At the r²SCAN+rVV10 level, a vacuum-separated Hf₀.₅Zr₀.₅O₂ (100) slab containing 8 cation planes and constructed from the tetragonal structure (space group P42/nmc) (indexed on a 3.6 × 3.6 × 5.2 Å cell, Hf and Zr in alternate planes, with 1 × (3 O replaced by 2 N) on each face per 37 Å² cell) (remark: not checked against measurements; it may have no barrier to the lower form; only metastable; the k-mesh can miss a band edge) shows a higher of the two faces' vacuum levels minus the valence band edge energy of 5.67 eV, an ionization energy (IE) on the side with the lower vacuum energy of 5.45 eV, an electron affinity of the surface with the higher vacuum level of 2.22 eV, an E_vac − E_CBM on the side where the vacuum level is lower of 2.00 eV and a calculated band-gap energy (counting any surface states) of 3.45 eV.